DFT results

Formula & Case & Functional & Remark & ΔE‡ relative to the adsorbed reactants [eV] & E$_{TS}$ relative to the separated reactants [eV] & Reverse barrier from the adsorbed products [eV] \\
\hline
(101) surface of α-cristobalite SiO$_{2}$ with 4.9 Q³ silanols per nm² & reaction La-O-H* + GaMe3 → La-O-GaMe2* + CH4 (next cycle's ligand exchange; following O-H* + LaCp3 → O-La(C5H5)2* + CpH and then O-La(C5H5)2* + H2O → O-La(C5H5)(OH)* + CpH and then O-La(C5H5)(OH)* + H2O → O-La(OH)2* + CpH; the grafted La is bonded to two O and two OH of the surface), slab area 1.63 nm² per cell & HSE06-D3(BJ)//r2SCAN+rVV10 & r2SCAN+rVV10 missed its lab check on barriers; the starting surface has a lower form & 1.37 & 0.05 & 1.30 \\